Within DD-RSH-CAM, the point defect V_Sb in orthorhombic SrCaMgSbAs (#36) is found to have a transition level above valence band (+3/+2) of 0.01 eV, a transition level below conduction band (+3/+2) of 1.69 eV, a transition level above valence band (+2/+1) of 0.51 eV, a transition level below conduction band (+2/+1) of 1.19 eV, a transition level above valence band (+1/0) of 1.58 eV and a transition level below conduction band (+1/0) of 0.12 eV. The point defect V_H in orthorhombic LiZn(CO3)(OH) (#31) was studied in r2SCAN with HSE06 band edges, where its transition level above valence band (+1/0) equals 0.37 eV and its transition level above valence band (0/-1) equals 2.08 eV. The point defect Ba_Y in monoclinic Ba2Y2O5 (#12) was studied in r2SCAN with HSE06 band edges (remark: further charges may be stable), where its transition level above valence band (0/-1) equals 1.31 eV and its transition level below conduction band (0/-1) equals 3.04 eV. Within hybrid DFT (HSE06), the F_O–F_O center in zircon (ZrSiO4) (remark: the host may rearrange around F_O–F_O(-1)) is found to have a transition level above valence band (-1/-2) of 6.25 eV and a transition level below conduction band (-1/-2) of 0.22 eV. Within DD-RSH-CAM, the point defect Nb_Hf in monoclinic Cu2HfSe3 (#12) is found to have a transition level above valence band (+1/0) of 0.45 eV, a transition level below conduction band (+1/0) of 1.01 eV, a transition level above valence band (0/-1) of 1.40 eV and a transition level below conduction band (0/-1) of 0.07 eV. The point defect V_C in tetragonal LiCa2C3H (#127) (site 2d at 0 0.5 0) was studied in hybrid DFT (HSE06), where its transition level above valence band (-1/-2) equals 1.83 eV and its transition level below conduction band (-1/-2) equals 0.16 eV. Within hybrid DFT (HSE06), the point defect V_Ti in monoclinic Pb2Ti3O8 (#12) (site 4h at 0 0.26 0.5) is found to have a transition level above valence band (-1/-2) of 0.51 eV and a transition level below conduction band (-1/-2) of 2.30 eV. Within hybrid DFT (HSE06), the point defect Se_In in tetragonal Cu2InBSe4 (#82) is found to have a transition level above valence band (+1/0) of 0.17 eV, a transition level below conduction band (+1/0) of 1.54 eV, a transition level above valence band (0/-1) of 1.01 eV, a transition level below conduction band (0/-1) of 0.70 eV, a transition level above valence band (-1/-2) of 1.12 eV and a transition level below conduction band (-1/-2) of 0.59 eV. The point defect V_Ga in orthorhombic Zn2GaO2N (#36) was studied in hybrid DFT (HSE06), where its transition level above valence band (+3/+1) equals 0.99 eV. The point defect Mn_Hf in monoclinic BaHf2O5 (#12) (site 4i at 0.46 0 0.29) was studied in r2SCAN with HSE06 band edges (remark: further charges may be stable), where its transition level above valence band (+2/+1) equals 0.57 eV, its transition level below conduction band (+2/+1) equals 4.54 eV, its transition level above valence band (+1/0) equals 1.02 eV, its transition level below conduction band (+1/0) equals 4.09 eV, its transition level above valence band (0/-1) equals 2.12 eV and its transition level below conduction band (0/-1) equals 2.99 eV. Within DD-RSH-CAM, the point defect Al_Sn in orthorhombic SnGe3O8 (#71) (remark: further charges may be stable) is found to have a transition level above valence band (+1/0) of 1.30 eV and a transition level below conduction band (+1/0) of 3.36 eV. Within hybrid DFT (HSE06), interstitial Ga in Ga3AlP4 (I-42m) is found to have a transition level above valence band (+3/+1) of 0.73 eV and a transition level below conduction band (+3/+1) of 1.55 eV. The point defect V_Ca in walstromite (BaCa2Si3O9) (site 2i at 0.27 0.22 0.49) was studied in hybrid DFT (HSE06), where its transition level above valence band (-1/-2) equals 1.41 eV and its transition level below conduction band (-1/-2) equals 5.10 eV. The point defect H_i in rhombohedral K3Ag3As2 (#166) was studied in DD-RSH-CAM, where its transition level above valence band (+1/-1) equals 1.57 eV and its transition level below conduction band (+1/-1) equals 0.47 eV. The point defect V_Nb in monoclinic Sr2DyNbO6 (#14) was studied in r2SCAN with HSE06 band edges (remark: 4f levels left out), where its transition level above valence band (0/-1) equals 1.97 eV and its transition level below conduction band (0/-1) equals 2.90 eV. Within r2SCAN with HSE06 band edges, Zr on In's site in bixbyite In2O3 (Ia-3) (site 24d at 0.28 0 0.25) (remark: further charges may be stable; Its formation energy is below zero at every Fermi level, so either the crystal takes up this defect in bulk, or a competing phase that would limit it isn't listed) is found to have a transition level above valence band (+1/0) of 2.57 eV. Within hybrid DFT (HSE06), the point defect Se_Sb in monoclinic IrSb2 (#14) (site 4e at 0.16 0.64 0.32) is found to have a transition level above valence band (+1/-1) of 0.51 eV and a transition level below conduction band (+1/-1) of 0.25 eV. The point defect S_Cl in rhombohedral KZn2(BO3)Cl2 (#155) was studied in r2SCAN with HSE06 band edges, where its transition level above valence band (+2/+1) equals 0.47 eV, its transition level below conduction band (+2/+1) equals 5.12 eV, its transition level above valence band (+1/0) equals 1.38 eV and its transition level below conduction band (+1/0) equals 4.21 eV. The point defect Si_i in orthorhombic dicalcium silicide (#62) was studied in hybrid DFT (HSE06), where its transition level above valence band (+2/+1) equals 0.01 eV, its transition level below conduction band (+2/+1) equals 0.70 eV, its transition level above valence band (+1/0) equals 0.38 eV and its transition level below conduction band (+1/0) equals 0.33 eV. O vacancy in Cu2MoO4 (Fddd) was studied in DD-RSH-CAM, where its transition level above valence band (+2/+1) equals 0.79 eV, its transition level below conduction band (+2/+1) equals 2.75 eV, its transition level above valence band (+1/0) equals 1.34 eV, its transition level below conduction band (+1/0) equals 2.21 eV, its transition level above valence band (0/-1) equals 2.35 eV and its transition level below conduction band (0/-1) equals 1.19 eV. The point defect H_i in tetragonal Cu2ZnGeTe4 (#82) was studied in hybrid DFT (HSE06), where its transition level above valence band (+1/-1) equals 0.33 eV and its transition level below conduction band (+1/-1) equals 0.22 eV. The N_O–F_O center in rhombohedral LAO (#167) was studied in hybrid DFT (HSE06), where its transition level above valence band (+5/+4) equals 0.69 eV, its transition level below conduction band (+5/+4) equals 4.77 eV, its transition level above valence band (+1/0) equals 1.87 eV and its transition level below conduction band (+1/0) equals 3.59 eV. The point defect Ni_Zn in InGaZnO glass (atomic ratio In:Ga:Zn:O = 14.3:14.3:14.3:57.1) (mean over sites) was studied in DFT (r2SCAN) (remark: the same calculation in HSE06 failed its lab check; a learned potential made the glass), where its transition level above valence band (+1/0) equals 0.61 eV. Within r2SCAN+rVV10 with HSE06 band edges, the point defect Sb_Al in tetragonal GaAlSb2 (#115) (remark: further charges may be stable) is found to have a transition level above valence band (+2/+1) of 0.38 eV, a transition level below conduction band (+2/+1) of 0.72 eV, a transition level above valence band (+1/0) of 0.93 eV and a transition level below conduction band (+1/0) of 0.16 eV. Within r2SCAN with HSE06 band edges, the point defect C_As in hexagonal Ba3(BO3)As (#194) is found to have a transition level above valence band (+2/+1) of 0.16 eV. Within DD-RSH-CAM, Sb vacancy in In2AlSb3 (I-4m2) (site 2c at 0 0.5 0.25) (remark: further charges may be stable) is found to have a transition level above valence band (+1/-1) of 0.32 eV, a transition level below conduction band (+1/-1) of 0.70 eV, a transition level above valence band (-1/-3) of 0.98 eV and a transition level below conduction band (-1/-3) of 0.05 eV. Within hybrid DFT (HSE06), the point defect Zr_i in cubic BZO (#221) (remark: further charges may be stable) is found to have a transition level above valence band (+4/+2) of 3.77 eV and a transition level below conduction band (+4/+2) of 0.92 eV. The point defect H_i in monoclinic KCu3Te2 (#12) was studied in hybrid DFT (HSE06), where its transition level above valence band (0/-1) equals 0.15 eV and its transition level below conduction band (0/-1) equals 1.20 eV. Within DD-RSH-CAM, interstitial Cu in SrCuAs (P63/mmc) (remark: further charges may be stable) is found to have a transition level above valence band (+1/-1) of 0.34 eV and a transition level below conduction band (+1/-1) of 0.31 eV. Within hybrid DFT (HSE06), Mg on In's site in chalcopyrite CuInSe2 (I-42d) is found to have a transition level above valence band (0/-1) of 0.03 eV and a transition level below conduction band (0/-1) of 0.82 eV. S vacancy in Cu2MgSiTe3S (Cm) was studied in DD-RSH-CAM, where its transition level above valence band (0/-1) equals 1.59 eV, its transition level below conduction band (0/-1) equals 0.38 eV, its transition level above valence band (-1/-2) equals 1.82 eV and its transition level below conduction band (-1/-2) equals 0.15 eV. The point defect W_Sb in trigonal LaPdSbO6 (#149) was studied in r2SCAN with HSE06 band edges, where its transition level above valence band (+1/0) equals 2.55 eV and its transition level below conduction band (+1/0) equals 1.00 eV.